DFT results

Calculations on the etch step (*O)2SiF2 + HCl(g) + H2O(g) → (*O)SiClF2 + *OH + H2O(g) (HCl breaking the Si-O back bond, with H2O as the proton's relay) on hydroxylated (0001) surface of α-quartz SiO2 with 9.7 geminal Si-OH groups per nm² (1.44 nm² cell) with HSE06-D3(BJ)//r2SCAN+rVV10 with a CCSD(T) cluster correction (remark: r2SCAN+rVV10 missed its lab check on barriers; a higher saddle may lie on the way; the saddle covers only a later part of the step; the saddle covers only part of the step) yield a reverse barrier (from the adsorbed products) of 0.61 eV.
With rev-vdW-DF2//r2SCAN+rVV10, we obtain for the reaction BH2* → BH* + H* (decomposition of an adsorbed fragment; the group's H moves to a surface Si atom that is three or more bonds from its site, and its B atom bonds to a surface Si atom that is two bonds from its site) at the two atoms of one dimer (Si-BH2 and Si-H) on otherwise clean Si(001)-2×1, strained by +3.0% in its plane (2.51 nm² cell) (remark: r2SCAN+rVV10 missed its lab check on barriers; a bare dimer is flat rather than buckled in some state; a spin crossing wasn't calculated; its electronic state is in doubt; on this stretched face a flat dimer may be lower; the surface rearranged as it relaxed) a reverse barrier of 2.36 eV.